Simulation summary

Compound & Symmetry & Case & Functional & Remark & Surface energy [J/m2] \\
\hline
CoTi4S8 & C2/m, #12 & (11-1) surface & DFT-r2SCAN & - & 0.47 \\
HfTiCu & P4/nmm & (103) surface & DFT-r2SCAN & - & 2.00 \\
Mg6AuIn3 & P4/mmm & (001) surface & DFT-r2SCAN & - & 0.75 \\
U2Pt3Al & C2/m, #12 & (10-1) surface & DFT-r2SCAN & - & 1.13 \\
La2Zn2O5 & C2/c, #15 & (010) surface & DFT-r2SCAN & - & 0.97 \\
ordered Mg0.2Hg0.4Cd0.4Te & I-4m2, #119 & (001) surface & DFT-r2SCAN & may be polar & 0.93 \\
Ca2Sn3O8 & C2/m, #12 & (31-1) surface & DFT-r2SCAN & - & 0.98 \\
wurtzite-derived cadmium germanium nitride & - & (100) surface & r2SCAN+rVV10 & - & 1.70 \\
CaAcIn & P63/mmc & (11-22) surface & DFT-PBEsol & - & 0.93 \\
Th2Ge & I4/mcm, #140 & (312) surface & r2SCAN+rVV10 & - & 1.57 \\
Co2Sn13 & P-1 & (010) surface, no spin & DFT-r2SCAN & - & 0.55 \\
In3GaAl8Sb12 & P1, #1 & (231) surface & DFT-r2SCAN & - & 0.58 \\
ordered BeGe0.5Si0.5P2 & I-4, #82 & (211) surface & DFT-r2SCAN & - & 1.28 \\
SrTiN2 & P4/nmm, #129 & (001) surface & DFT-r2SCAN & - & 0.75 \\
Y2Pt3Cu & R-3m, #166 & (10-17) surface & DFT-r2SCAN & - & 1.55 \\
HfNi2B2 & I4/mmm, #139 & (110) surface, without spin polarization & DFT-r2SCAN & - & 2.86 \\
ZrRh3Ge2 & P63/mmc & (11-20) surface & DFT-r2SCAN & - & 1.81 \\
Rh2UO6 & P4_2/mnm, #136 & (103) surface & DFT-r2SCAN & - & 1.62 \\
Pt4Cu3Sb & I4/mmm & (114) surface & DFT-r2SCAN & - & 1.33 \\
Cu2MgSiTe3S & Cm, #8 & (001) surface & r2SCAN+rVV10 & may be polar & 0.78 \\
AgCuZnGeTe4 & I-4, #82 & (211) surface & r2SCAN+rVV10 & - & 0.47 \\
Sr3Ga3Ge2TaO14 & P321 & (21-31) surface & DFT-r2SCAN & - & 1.22 \\
defect chalcopyrite zinc aluminum selenide & - & (121) surface & r2SCAN+rVV10 & - & 0.76 \\
HgSn2As2 & R-3m, #166 & (10-14) surface & r2SCAN+rVV10 & - & 0.50 \\